Computed values

formula, symmetry, system, method, remark, nuclear quadrupole coupling constant of ⁴⁵Sc [MHz]
ordered Hf0.5Zr0.5O2, Pc, "Y–Sc complex (Y(Hf)–Sc(Hf)), polar orthorhombic phase, Hf and Zr in alternate (001) planes, charge -1, spin 1/2, about C1 symmetry, nucleus: Sc with 7 O at 2.05 to 2.32 Å, part of the defect, 2.05 Å from the atom with the most spin", DD-PBE0 on HSE06 geometries, not checked against measurements; this charge is never the stable one, 17.7
monoclinic ZrO2, P21/c, "Ta–Sc complex (Ta(Zr)–Sc(Zr)), charge +1, spin 1/2, about C1 symmetry, nucleus: Sc with 7 O at 2.06 to 2.27 Å, part of the defect, 2.14 Å from the atom with the most spin", PBEsol on HSE06 geometries, not checked against measurements, -6.66